Simulation summary

[RPBE] intermetallic Y2Ir2Al(001) [Immm]: H adsorption energy (RPBE) = -0.37 eV